Simulation summary

| compound | space group | theory | result |
|---|---|---|---|
| BiCdO3 | R3, No. 146 | phonons at Γ and the response to a field (r2SCAN) | zero-frequency dielectric constant ε(0) given to AMSET 22.6; effective polar optical phonon energy 50 meV |
| Ta5Si3N | P6_3/mcm, No. 193 | G0W0@r2SCAN | inelastic lifetime τ of 2 eV electrons in the G0W0 approximation 8.9 fs; G0W0 electron inelastic mean free path at 2 eV 3.2 nm; G0W0 electron inelastic mean free path at 5 eV 0.6 nm; hot-hole lifetime at 2 eV (G0W0) 10.2 fs; hot-hole inelastic mean free path λ_h at 2 eV from one-shot GW 3.0 nm |